compound & space group & system & method & remark & result \\
\hline
tetragonal Sr₄GeS₅ & I4, #79 & neutral Ge vacancy (V_Ge), simulation box of 40 atoms & DFT-r2SCAN & - & calculated energy separation between the highest filled and lowest empty states 1.085 eV \\
monoclinic ZnFr₂Te₂ & C2/c, #15 & Te-site Bi (Bi_Te), 1 of 12 replaced & DFT-HSE06 & - & calculated energy separation between the highest filled and lowest empty states 1.020 eV; net spin magnetisation per cell 1 μ_B; maximum site-projected spin moment 0.348 μ_B \\
inverse perovskite SnCa₃O & - & Ca-site In (In_Ca), 1 of 21 replaced & DFT-PBEsol & - & calculated energy separation between the highest filled and lowest empty states 0.000 eV \\
trigonal Al₂In₄P₃As₃ & P3m1, #156 & neutral In-on-P antisite (In_P) (site 1 of 3), simulation box of 48 atoms & GAM & - & calculated energy separation between the highest filled and lowest empty states 0.000 eV \\
monoclinic Hg₅Cd₃Te₈ & Cm, #8 & Te-site P (P_Te) (site 6 of 8), 1 of 16 replaced & DFT-PBEsol & - & calculated energy separation between the highest filled and lowest empty states 0.000 eV \\
anatase TiO2 & I41/amd & Rh substituting for Ti, 1 in 10 & DFT-HSE06 & - & calculated energy separation between the highest filled and lowest empty states 1.874 eV; net spin magnetisation per cell 1 μ_B; maximum site-projected spin moment 0.720 μ_B \\
RbVP2S7 & C2 & Br substituting for S (site 2 of 4), 1 in 28 & DFT-HSE06 & - & calculated energy separation between the highest filled and lowest empty states 1.449 eV; net spin magnetisation per cell 9 μ_B; maximum site-projected spin moment 2.538 μ_B \\
monoclinic calcium tungsten oxide & C2/c, #15 & W-site Co (Co_W), 1 of 4 replaced & DFT-r2SCAN & - & calculated energy separation between the highest filled and lowest empty states 0.613 eV \\
chalcopyrite CuBS₂ & - & Cu-site Te (Te_Cu), 1 of 8 replaced & MS1 & - & calculated energy separation between the highest filled and lowest empty states 0.000 eV \\
orthorhombic BaSi2 & Pnma & Cl substituting for Si (site 1 of 3), 6.25% Cl & DFT-PBEsol & - & calculated energy separation between the highest filled and lowest empty states 0.000 eV \\
rhombohedral Ge₄Si₇C & R3, #146 & neutral Si vacancy (V_Si) (site 3 of 5), simulation box of 24 atoms & DFT (LDA) & doubtful: the moment doesn't fit the electron count, so bands are partly filled on this k-mesh & calculated energy separation between the highest filled and lowest empty states 0.000 eV \\
orthorhombic copper metagermanate & - & - & optB88-vdW & not the ground state & calculated energy separation between the highest filled and lowest empty states 0.000 eV \\